Calculated properties

compound	system	theory	remark	Al-C bond length within the adsorbate [Å]
Al(CH3)3 adsorbed on the mixed aluminum/rhodium-terminated (110) face of RhAl already covered with 7.9 CH3 species per square nanometer	periodic surface cell of 1.01 square nanometres	rev-vdW-DF2	an adsorbed state may be short-lived	1.97